Relaxed structures from a DFT study of Ru on Si's site at the 90° Shockley partial in Si (Fd-3m)

They can include metastable forms and reference structures, such as a clean host or a free molecule. Learned potentials proposed many of the starting structures, and made any amorphous part.

The defect in the dipole's cell (RuSi575, charge -2), relaxed in r2SCAN:
576
Lattice="18.8433 -18.9121 -0.0004 21.0148 18.9121 -0.0003 0 0 15.3992" pbc="T T T"
Si 16.453 -12.991 0.038
Si 23.084 -12.984 0.046
Si 18.669 -12.2 0.036
Si 25.255 -12.145 0.043
Si 11.934 -9.843 0.025
Si 18.645 -9.838 -0.001
Si 25.233 -9.808 -0.001
Si 7.472 -6.656 0.046
Si 9.703 -5.787 0.044
Si 31.824 -2.896 0.021
Si 30.737 3.407 0.038
Si 30.728 5.808 0.027
Si 32.954 6.673 0.036
Si 26.258 9.043 0.004
Si 21.784 9.849 -0.002
Si 28.493 9.856 0.028
Si 15.153 12.178 0.029
Si 21.747 12.21 0.032
Si 17.33 13.002 0.029
Si 23.964 12.996 0.044
Si 21.002 -16.149 0.092
Si 16.543 -15.354 0.073
Si 9.693 -3.37 0.066
Si 5.06 -2.748 0.101
Si 31.323 -0.628 0.115
Si 35.346 2.751 0.079
Si 8.644 2.9 0.129
Si 4.335 3.573 0.098
Si 17.226 15.354 0.07
Si 23.863 15.357 0.082
Si 19.403 16.162 0.083
Si 37.916 -0.392 0.162
Si 2.47 0.404 0.175
Si 35.646 0.388 0.204
Si 4.729 -0.391 0.25
Si 9.085 0.62 0.531
Si 11.357 0.63 1.426
Si 15.752 -0.394 1.698
Si 24.723 0.374 1.732
Si 13.152 -3.471 1.826
Si 19.915 -3.538 1.84
Si 15.455 -2.74 1.825
Si 22.153 -2.734 1.838
Si 22.445 -0.386 1.777
Si 18.017 0.394 1.765
Si 18.292 2.744 1.824
Si 24.998 2.725 1.842
Si 11.774 2.912 1.787
Si 20.531 3.545 1.84
Si 13.989 3.599 1.808
Si 14.05 5.938 1.848
Si 15.293 -9.841 1.925
Si 21.968 -9.82 1.923
Si 28.517 -9.791 1.875
Si 17.525 -9.055 1.917
Si 24.167 -8.993 1.918
Si 30.715 -6.771 1.876
Si 17.564 -6.69 1.879
Si 24.224 -6.634 1.886
Si 13.086 -5.853 1.879
Si 19.798 -5.898 1.876
Si 26.437 -5.811 1.872
Si 26.629 -3.441 1.857
Si 28.841 -2.498 1.879
Ru 29.724 -0.307 1.897
Si 27.305 3.445 1.856
Si 27.348 5.831 1.896
Si 20.634 5.905 1.873
Si 29.597 6.626 1.946
Si 16.258 6.706 1.869
Si 22.87 6.693 1.885
Si 9.683 6.805 1.866
Si 16.276 9.05 1.905
Si 22.898 9.058 1.918
Si 11.897 9.824 1.874
Si 25.131 9.84 1.931
Si 18.473 9.856 1.915
Si 17.687 -16.141 2.005
Si 19.886 -15.344 2.008
Si 13.082 -13.024 1.966
Si 19.79 -12.985 1.966
Si 15.309 -12.215 1.957
Si 21.989 -12.181 1.963
Si 10.813 -9.026 1.952
Si 10.827 -6.62 1.956
Si 32.888 -5.955 1.952
Si 6.315 -5.887 1.977
Si 32.804 -3.623 2.013
Si 6.24 -3.514 2.014
Si 34.949 -2.776 1.999
Si 8.462 -2.648 2.027
Si 31.935 2.645 1.97
Si 5.434 2.77 2.033
Si 34.161 3.513 1.99
Si 7.563 3.663 2.041
Si 7.506 5.995 1.972
Si 29.608 9.03 1.952
Si 18.43 12.211 1.95
Si 25.104 12.213 1.963
Si 20.63 13.003 1.961
Si 20.522 15.359 1.999
Si 22.721 16.151 2.012
Si 1.396 -0.4 2.091
Si 34.478 -0.449 2.097
Si 32.173 0.275 2.125
Si 39 0.409 2.075
Si 5.798 0.422 2.201
Si 8.08 -0.31 2.389
Si 12.377 -0.302 3.421
Si 28.042 0.182 3.511
Si 14.673 0.406 3.598
Si 29.618 -3.721 3.75
Si 25.44 -2.737 3.741
Si 12.027 -2.645 3.742
Si 19.096 -0.399 3.698
Si 25.742 -0.395 3.674
Si 21.355 0.403 3.706
Si 14.999 2.751 3.725
Si 10.772 3.762 3.739
Si 18.638 -9.844 3.846
Si 25.226 -9.818 3.845
Si 14.166 -9.05 3.845
Si 20.853 -9.047 3.841
Si 27.419 -9.038 3.802
Si 14.199 -6.668 3.808
Si 20.891 -6.69 3.804
Si 27.423 -6.718 3.79
Si 29.63 -6.025 3.793
Si 16.455 -5.901 3.799
Si 23.104 -5.883 3.799
Si 16.559 -3.537 3.757
Si 23.221 -3.531 3.764
Si 18.823 -2.751 3.76
Si 28.392 2.567 3.771
Si 21.62 2.755 3.762
Si 17.224 3.538 3.751
Si 23.886 3.534 3.765
Si 17.325 5.895 3.788
Si 23.977 5.899 3.805
Si 10.778 6.068 3.779
Si 12.997 6.747 3.778
Si 19.541 6.697 3.801
Si 26.233 6.662 3.818
Si 12.996 9.068 3.797
Si 19.568 9.057 3.834
Si 15.192 9.846 3.831
Si 21.785 9.848 3.846
Si 21 -16.152 3.941
Si 16.533 -15.36 3.92
Si 16.446 -12.998 3.886
Si 23.081 -12.989 3.894
Si 18.662 -12.206 3.884
Si 25.252 -12.153 3.889
Si 11.927 -9.855 3.875
Si 7.473 -6.658 3.896
Si 9.704 -5.787 3.893
Si 9.695 -3.37 3.915
Si 35.331 2.745 3.921
Si 30.701 3.363 3.878
Si 4.333 3.569 3.947
Si 30.709 5.779 3.876
Si 32.938 6.656 3.886
Si 26.256 9.045 3.852
Si 28.493 9.855 3.877
Si 15.15 12.182 3.866
Si 21.748 12.209 3.88
Si 17.326 13.008 3.877
Si 23.965 12.996 3.891
Si 17.22 15.363 3.92
Si 23.863 15.357 3.93
Si 19.399 16.164 3.925
Si 31.733 -2.85 3.966
Si 5.061 -2.748 3.951
Si 37.885 -0.394 3.978
Si 2.468 0.401 4.024
Si 35.592 0.376 3.998
Si 8.646 2.899 3.979
Si 4.728 -0.392 4.1
Si 30.979 -0.617 4.158
Si 9.09 0.62 4.381
Si 11.362 0.63 5.276
Si 28.883 -0.623 5.494
Si 15.75 -0.394 5.549
Si 22.411 -0.385 5.642
Si 18.015 0.392 5.617
Si 24.664 0.401 5.604
Si 11.776 2.913 5.637
Si 28.518 -9.79 5.723
Si 30.728 -6.776 5.718
Si 17.563 -6.691 5.729
Si 24.156 -6.702 5.732
Si 13.085 -5.854 5.728
Si 19.797 -5.899 5.725
Si 26.355 -5.932 5.714
Si 26.41 -3.601 5.687
Si 13.152 -3.472 5.676
Si 19.912 -3.539 5.69
Si 28.615 -2.923 5.685
Si 15.454 -2.74 5.675
Si 22.149 -2.736 5.685
Si 18.291 2.742 5.673
Si 24.972 2.744 5.698
Si 20.529 3.545 5.689
Si 27.276 3.456 5.691
Si 13.992 3.597 5.659
Si 27.338 5.841 5.741
Si 14.052 5.937 5.698
Si 20.634 5.905 5.722
Si 16.259 6.704 5.717
Si 22.869 6.693 5.733
Si 9.684 6.806 5.715
Si 16.276 9.05 5.75
Si 11.901 9.82 5.722
Si 13.08 -13.028 5.814
Si 19.778 -12.998 5.814
Si 15.307 -12.215 5.805
Si 21.976 -12.202 5.812
Si 15.292 -9.842 5.774
Si 21.942 -9.849 5.772
Si 17.524 -9.056 5.766
Si 10.811 -9.029 5.801
Si 24.135 -9.042 5.766
Si 10.826 -6.622 5.806
Si 32.904 -5.965 5.798
Si 6.316 -5.887 5.826
Si 31.923 2.656 5.827
Si 34.152 3.51 5.837
Si 7.506 5.996 5.82
Si 29.593 6.618 5.795
Si 29.607 9.026 5.801
Si 22.898 9.058 5.767
Si 25.13 9.842 5.779
Si 18.474 9.855 5.763
Si 18.43 12.211 5.795
Si 25.104 12.214 5.811
Si 20.63 13.003 5.807
Si 20.521 15.361 5.843
Si 17.679 -16.147 5.85
Si 19.877 -15.354 5.856
Si 32.836 -3.631 5.852
Si 6.242 -3.514 5.862
Si 34.964 -2.747 5.851
Si 8.464 -2.648 5.876
Si 1.381 -0.402 5.931
Si 34.513 -0.408 5.947
Si 38.974 0.401 5.904
Si 5.435 2.771 5.882
Si 7.564 3.664 5.89
Si 22.72 16.15 5.859
Si 32.178 0.288 5.984
Si 5.801 0.423 6.048
Si 8.082 -0.31 6.237
Si 12.38 -0.302 7.274
Si 27.952 0.301 7.447
Si 25.691 -0.397 7.535
Si 14.678 0.407 7.453
Si 27.419 -6.73 7.64
Si 29.64 -6.06 7.643
Si 16.455 -5.902 7.649
Si 29.637 -3.76 7.615
Si 16.559 -3.538 7.608
Si 23.199 -3.532 7.624
Si 18.822 -2.751 7.612
Si 25.416 -2.748 7.609
Si 12.028 -2.644 7.593
Si 19.086 -0.399 7.556
Si 21.339 0.406 7.572
Si 28.372 2.644 7.628
Si 15 2.752 7.577
Si 21.612 2.758 7.617
Si 17.226 3.535 7.602
Si 23.873 3.545 7.626
Si 10.771 3.762 7.588
Si 17.327 5.892 7.637
Si 10.777 6.067 7.628
Si 12.997 6.744 7.628
Si 12.998 9.065 7.648
Si 16.448 -12.994 7.735
Si 23.079 -12.993 7.743
Si 18.663 -12.205 7.734
Si 25.251 -12.158 7.74
Si 11.927 -9.854 7.724
Si 18.636 -9.844 7.697
Si 25.223 -9.825 7.695
Si 14.166 -9.05 7.695
Si 20.85 -9.05 7.692
Si 27.419 -9.048 7.654
Si 7.473 -6.657 7.746
Si 14.2 -6.668 7.658
Si 20.884 -6.691 7.658
Si 23.097 -5.889 7.654
Si 9.704 -5.787 7.743
Si 30.713 3.367 7.739
Si 30.709 5.785 7.732
Si 23.972 5.907 7.659
Si 19.543 6.695 7.652
Si 26.228 6.669 7.669
Si 32.94 6.657 7.736
Si 19.57 9.055 7.683
Si 26.254 9.05 7.702
Si 15.196 9.839 7.679
Si 21.786 9.846 7.696
Si 28.493 9.855 7.726
Si 15.159 12.173 7.713
Si 21.749 12.208 7.727
Si 17.332 13.007 7.724
Si 23.966 12.994 7.741
Si 20.999 -16.153 7.787
Si 16.538 -15.355 7.768
Si 9.695 -3.37 7.766
Si 31.76 -2.879 7.79
Si 5.062 -2.748 7.797
Si 37.901 -0.394 7.833
Si 35.339 2.753 7.77
Si 8.645 2.9 7.828
Si 4.333 3.567 7.795
Si 17.23 15.361 7.763
Si 23.866 15.356 7.777
Si 19.408 16.162 7.775
Si 4.728 -0.392 7.942
Si 2.467 0.4 7.861
Si 35.626 0.39 7.856
Si 31.28 -0.594 8.083
Si 9.087 0.62 8.231
Si 11.358 0.631 9.126
Si 29.077 -0.619 9.221
Si 15.756 -0.394 9.406
Si 26.438 -3.582 9.539
Si 13.154 -3.471 9.527
Si 19.906 -3.54 9.547
Si 28.656 -2.904 9.524
Si 15.458 -2.74 9.528
Si 22.141 -2.736 9.548
Si 22.404 -0.385 9.505
Si 18.024 0.393 9.482
Si 24.656 0.403 9.48
Si 18.292 2.744 9.529
Si 24.972 2.749 9.55
Si 11.774 2.913 9.488
Si 20.53 3.544 9.549
Si 13.99 3.6 9.51
Si 15.294 -9.839 9.624
Si 21.947 -9.842 9.622
Si 28.518 -9.794 9.576
Si 17.525 -9.054 9.618
Si 24.143 -9.034 9.617
Si 30.734 -6.787 9.577
Si 17.562 -6.69 9.581
Si 24.168 -6.69 9.583
Si 32.913 -5.978 9.644
Si 13.087 -5.853 9.579
Si 19.795 -5.899 9.579
Si 26.373 -5.92 9.565
Si 27.273 3.484 9.558
Si 14.05 5.941 9.551
Si 20.635 5.905 9.577
Si 27.335 5.861 9.597
Si 29.594 6.628 9.649
Si 16.26 6.699 9.565
Si 22.87 6.694 9.591
Si 9.684 6.802 9.567
Si 16.281 9.041 9.596
Si 22.897 9.059 9.621
Si 11.903 9.811 9.576
Si 25.131 9.839 9.635
Si 18.476 9.853 9.611
Si 18.436 12.208 9.643
Si 17.686 -16.142 9.698
Si 19.884 -15.35 9.705
Si 13.087 -13.02 9.665
Si 19.783 -12.994 9.664
Si 15.314 -12.21 9.656
Si 21.981 -12.197 9.662
Si 10.813 -9.025 9.651
Si 10.828 -6.62 9.656
Si 6.314 -5.886 9.676
Si 32.85 -3.646 9.697
Si 6.239 -3.513 9.712
Si 34.982 -2.758 9.699
Si 8.461 -2.647 9.726
Si 39.004 0.408 9.748
Si 31.95 2.653 9.689
Si 5.432 2.769 9.732
Si 34.17 3.52 9.688
Si 7.562 3.662 9.741
Si 7.505 5.994 9.672
Si 29.608 9.032 9.652
Si 25.103 12.213 9.664
Si 20.635 13.001 9.656
Si 20.532 15.358 9.691
Si 22.728 16.151 9.707
Si 1.399 -0.401 9.776
Si 34.609 -0.408 9.827
Si 32.322 0.302 9.949
Si 5.793 0.421 9.898
Si 8.077 -0.309 10.087
Si 12.375 -0.302 11.122
Si 28.098 0.3 11.235
Si 14.67 0.407 11.3
Si 12.025 -2.644 11.442
Si 19.107 -0.398 11.421
Si 25.791 -0.389 11.357
Si 14.998 2.752 11.426
Si 10.77 3.763 11.439
Si 18.642 -9.838 11.548
Si 25.227 -9.82 11.547
Si 14.17 -9.045 11.546
Si 20.857 -9.043 11.543
Si 27.423 -9.041 11.504
Si 14.202 -6.664 11.509
Si 20.894 -6.684 11.508
Si 27.428 -6.721 11.495
Si 29.647 -6.041 11.495
Si 16.459 -5.899 11.502
Si 23.109 -5.879 11.505
Si 29.655 -3.737 11.474
Si 16.563 -3.535 11.462
Si 23.222 -3.522 11.474
Si 18.828 -2.749 11.472
Si 25.447 -2.733 11.464
Si 21.373 0.402 11.452
Si 28.403 2.65 11.468
Si 21.622 2.756 11.474
Si 17.222 3.54 11.454
Si 23.886 3.536 11.489
Si 17.324 5.897 11.49
Si 23.977 5.901 11.515
Si 10.777 6.068 11.481
Si 19.54 6.698 11.503
Si 26.234 6.66 11.535
Si 12.995 6.75 11.483
Si 12.995 9.073 11.509
Si 19.568 9.057 11.535
Si 15.201 9.826 11.524
Si 21.784 9.85 11.548
Si 20.999 -16.152 11.64
Si 16.552 -15.346 11.619
Si 16.457 -12.986 11.585
Si 23.08 -12.99 11.594
Si 18.671 -12.199 11.584
Si 25.253 -12.154 11.591
Si 11.931 -9.847 11.575
Si 7.471 -6.655 11.595
Si 9.704 -5.786 11.593
Si 9.694 -3.37 11.615
Si 31.791 -2.885 11.634
Si 35.358 2.762 11.622
Si 30.731 3.385 11.588
Si 4.333 3.569 11.646
Si 30.719 5.798 11.58
Si 32.949 6.666 11.587
Si 26.256 9.045 11.559
Si 28.492 9.858 11.577
Si 15.171 12.154 11.555
Si 21.747 12.211 11.581
Si 17.34 12.999 11.573
Si 23.964 12.996 11.593
Si 17.247 15.352 11.611
Si 23.863 15.358 11.631
Si 19.421 16.16 11.621
Si 5.06 -2.747 11.65
Si 37.958 -0.391 11.683
Si 2.461 0.401 11.72
Si 35.715 0.407 11.712
Si 8.644 2.9 11.679
Si 4.724 -0.391 11.798
Si 31.337 -0.599 11.951
Si 9.085 0.621 12.08
Si 11.357 0.63 12.975
Si 29.133 -0.572 13.12
Si 15.746 -0.393 13.251
Si 18.009 0.395 13.323
Si 11.774 2.912 13.337
Si 28.519 -9.783 13.43
Si 17.573 -6.684 13.432
Si 24.181 -6.679 13.434
Si 30.725 -6.75 13.446
Si 13.085 -5.852 13.428
Si 19.809 -5.892 13.431
Si 26.385 -5.899 13.417
Si 26.467 -3.559 13.399
Si 13.15 -3.471 13.376
Si 19.93 -3.532 13.399
Si 28.687 -2.865 13.385
Si 15.452 -2.739 13.377
Si 22.175 -2.73 13.406
Si 22.501 -0.385 13.365
Si 24.807 0.379 13.363
Si 18.29 2.745 13.376
Si 25.005 2.732 13.405
Si 27.308 3.434 13.432
Si 20.529 3.547 13.396
Si 13.989 3.598 13.359
Si 14.051 5.938 13.4
Si 20.633 5.907 13.426
Si 16.258 6.706 13.419
Si 22.868 6.695 13.44
Si 9.684 6.81 13.418
Si 11.897 9.839 13.434
Si 13.099 -13.008 13.515
Si 19.785 -12.991 13.516
Si 15.323 -12.202 13.506
Si 21.983 -12.193 13.514
Si 15.301 -9.832 13.475
Si 21.953 -9.837 13.473
Si 10.813 -9.024 13.502
Si 17.533 -9.048 13.469
Si 24.149 -9.025 13.468
Si 10.827 -6.619 13.506
Si 32.927 -6.004 13.482
Si 6.314 -5.886 13.526
Si 32.882 -3.687 13.521
Si 34.995 -2.763 13.537
Si 31.968 2.682 13.536
Si 34.185 3.533 13.539
Si 27.352 5.827 13.455
Si 7.506 5.999 13.523
Si 29.599 6.631 13.499
Si 29.608 9.034 13.5
Si 16.276 9.051 13.455
Si 22.897 9.059 13.47
Si 25.13 9.842 13.485
Si 18.474 9.854 13.464
Si 18.433 12.208 13.499
Si 25.103 12.215 13.514
Si 20.631 13.004 13.511
Si 17.686 -16.143 13.555
Si 19.884 -15.349 13.558
Si 6.239 -3.513 13.563
Si 8.462 -2.647 13.576
Si 1.394 -0.399 13.643
Si 34.672 -0.406 13.646
Si 38.996 0.406 13.627
Si 5.434 2.772 13.583
Si 7.563 3.666 13.591
Si 20.523 15.361 13.55
Si 22.722 16.152 13.563
Si 5.795 0.423 13.749
Si 32.431 0.351 13.737
Si 8.078 -0.309 13.937
Si 12.374 -0.302 14.972
Si 14.669 0.407 15.149
Si 19.099 -0.398 15.248
Si 16.458 -5.898 15.349
Si 16.561 -3.535 15.306
Si 23.257 -3.516 15.332
Si 18.825 -2.749 15.311
Si 25.491 -2.721 15.341
Si 12.025 -2.645 15.292
Si 25.975 -0.405 15.264
Si 28.428 0.178 15.344
Si 21.361 0.402 15.262
Si 14.998 2.751 15.275
Si 21.624 2.755 15.314
Si 17.222 3.54 15.303
Si 23.891 3.533 15.327
Si 10.771 3.762 15.288
Si 17.324 5.897 15.34
Si 10.777 6.067 15.329
Si 12.995 6.748 15.328
Si 14.172 -9.043 15.395
Si 20.861 -9.04 15.394
Si 27.426 -9.021 15.357
Si 14.202 -6.663 15.358
Si 20.906 -6.681 15.36
Si 27.436 -6.696 15.352
Si 29.635 -5.968 15.363
Si 23.123 -5.87 15.359
Si 29.647 -3.645 15.38
Si 28.459 2.592 15.354
Si 23.978 5.898 15.358
Si 19.54 6.699 15.353
Si 26.236 6.657 15.376
Si 12.995 9.069 15.351
Si 19.568 9.058 15.386
Si 15.193 9.843 15.386
